First-principles data

Within r²SCAN + one-dimensional multiphonon theory with HSE06 coupling, Os on the Si site in 4H-SiC (at the h site of Si, total magnetic moment 0 μ_B for q = 0 and 1 μ_B for q = -1) (remark: such values missed their lab check badly, and real capture can be far faster) is found to have a direct multiphonon capture cross-section at 300 K (electron capture at charge 0) of 6.7e-15 cm².
Ta on Hf's site in HfO2 (space group Pca21) (net spin 0 μB at charge +1 and 1 μB at charge 0) was studied in HSE06 + one-dimensional multiphonon theory (remark: from an extrapolated curve; other routes probably dominate; near or past the s-wave limit, so it only shows fast capture; such values missed their lab check badly, and real capture can be far faster), where its direct multiphonon capture cross-section at 300 K (electron capture at charge +1) equals 8.4e-15 cm², its direct multiphonon capture cross-section at 150 K (electron capture at charge +1) equals 1.3e-14 cm², its direct multiphonon capture cross-section at 450 K (electron capture at charge +1) equals 7.6e-15 cm², its direct multiphonon capture coefficient at 300 K (electron capture at charge +1) equals 7.1e-08 cm³/s and its activation energy of the capture cross-section near 300 K (electron capture at charge +1) equals -0.01 eV.
The O self-interstitial in ZnGaInO4 (space group P2/m) (cation-ordered cell, M = 1 μB at charge -1, M = 0 μB at charge -2) was studied in HSE06 + one-dimensional multiphonon theory (remark: one charge is never the lowest (negative U); such values missed their lab check badly, and real capture can be far faster), where its direct multiphonon capture cross-section at 300 K (electron capture at charge -1) equals 1.1e-18 cm², its direct multiphonon capture cross-section at 150 K (electron capture at charge -1) equals 2.1e-20 cm², its direct multiphonon capture cross-section at 450 K (electron capture at charge -1) equals 5.4e-18 cm², its direct multiphonon capture coefficient at 300 K (electron capture at charge -1) equals 2.5e-11 cm³/s and its activation energy of the capture cross-section near 300 K (electron capture at charge -1) equals 0.12 eV.
Mn on Ga's site in beta-Ga2O3 (space group C2/m) (on the Ga site with 6 O neighbours at a mean 2.00 Å, net spin 4 μB at charge 0 and 5 μB at charge -1) was studied in HISS + one-dimensional multiphonon theory with HSE06 coupling (remark: depends on where the coupling is taken; such values missed their lab check badly, and real capture can be far faster), where its direct multiphonon capture cross-section at 300 K (electron capture at charge 0) equals 9e-16 cm².
Within DD-r²SCAN + one-dimensional multiphonon theory with HSE06 coupling, C on the N site in wurtzite AlN (total spin moment of 0 μB in the +3 charge state and 1 μB in the +2 charge state) (remark: one charge is never the lowest (negative U); a lower electronic state was found; the spin is unsure; the repulsion is overstated; such values missed their lab check badly, and real capture can be far faster) is found to have a direct multiphonon capture cross-section at 300 K (hole capture at charge +2) of 6.8e-24 cm².
The As–vacancy pair (As_Si–V_Si) in diamond cubic Si (total spin moment of 1 μB in the 0 charge state and 0 μB in the -1 charge state) was studied in HISS + one-dimensional multiphonon theory with HSE06 coupling (remark: the spin is unsure; such values missed their lab check badly, and real capture can be far faster), where its direct multiphonon capture cross-section at 300 K (electron capture at charge 0) equals 9.7e-14 cm².
Within HISS + one-dimensional multiphonon theory with HSE06 coupling, a Cd–vacancy defect pair (Cd_Ga–V_N) in wurtzite GaN (total spin moment of 1 μB in the +1 charge state and 0 μB in the 0 charge state) (remark: one charge is never the lowest (negative U); from an extrapolated curve; such values missed their lab check badly, and real capture can be far faster) is found to have a direct multiphonon capture cross-section at 300 K (hole capture at charge 0) of 4.9e-16 cm².
Within r²SCAN + one-dimensional multiphonon theory with HSE06 coupling, a F interstitial defect in monoclinic ZrO2 (total magnetic moment 1 μB for q = 0 and 0 μB for q = -1, metastable configuration at q = -1) (remark: from an extrapolated curve; such values missed their lab check badly, and real capture can be far faster) is found to have a direct multiphonon capture cross-section at 300 K (electron capture at charge 0) of 1.4e-19 cm².
O on the N site in c-BN (total spin moment of 0 μB in the +1 charge state and 1 μB in the 0 charge state) was studied in HSE06 + one-dimensional multiphonon theory (remark: one charge is never the lowest (negative U); the carrier changes its orbital on the way; from an extrapolated curve; near or past the s-wave limit, so it only shows fast capture; such values missed their lab check badly, and real capture can be far faster), where its direct multiphonon capture cross-section at 300 K (electron capture at charge +1) equals 1.6e-13 cm², its direct multiphonon capture cross-section at 150 K (electron capture at charge +1) equals 2.5e-13 cm², its direct multiphonon capture cross-section at 450 K (electron capture at charge +1) equals 1.5e-13 cm², its direct multiphonon capture coefficient at 300 K (electron capture at charge +1) equals 3e-06 cm³/s and its activation energy of the capture cross-section near 300 K (electron capture at charge +1) equals -0.01 eV.
An Ag interstitial defect in beta-Si3N4 (space group P63/m) (total spin moment of 1 μB in the 0 charge state and 0 μB in the -1 charge state) was studied in DD-r²SCAN + one-dimensional multiphonon theory with HSE06 coupling (remark: depends on where the coupling is taken; such values missed their lab check badly, and real capture can be far faster), where its direct multiphonon capture cross-section at 300 K (electron capture at charge 0) equals 6.9e-17 cm².
S on Si's site in zinc-blende SiGe (space group F-43m) (an ordered alloy, net spin 1 μB at charge +1 and 0 μB at charge 0) was studied in HSE06 + one-dimensional multiphonon theory (remark: from an extrapolated curve; other routes probably dominate; such values missed their lab check badly, and real capture can be far faster), where its direct multiphonon capture cross-section at 300 K (electron capture at charge +1) equals 3.7e-19 cm², its direct multiphonon capture cross-section at 150 K (electron capture at charge +1) equals 6.2e-20 cm², its direct multiphonon capture cross-section at 450 K (electron capture at charge +1) equals 1.8e-18 cm², its direct multiphonon capture coefficient at 300 K (electron capture at charge +1) equals 7.5e-12 cm³/s and its activation energy of the capture cross-section near 300 K (electron capture at charge +1) equals 0.09 eV.
Pd on the Al site in corundum (Al2O3) (total spin moment of 1 μB in the 0 charge state and 2 μB in the -1 charge state) was studied in HISS + one-dimensional multiphonon theory with HSE06 coupling (remark: from an extrapolated curve; other routes probably dominate; such values missed their lab check badly, and real capture can be far faster), where its direct multiphonon capture cross-section at 300 K (hole capture at charge -1) equals 1.1e-23 cm².
Within DD-r²SCAN + one-dimensional multiphonon theory with HSE06 coupling, S on the O site in c-In2O3 (total spin moment of 0 μB in the +2 charge state and 1 μB in the +1 charge state) (remark: a lower electronic state was found; one charge is never the lowest (negative U); from an extrapolated curve; other routes probably dominate; such values missed their lab check badly, and real capture can be far faster) is found to have a direct multiphonon capture cross-section at 300 K (electron capture at charge +2) of 9.3e-18 cm².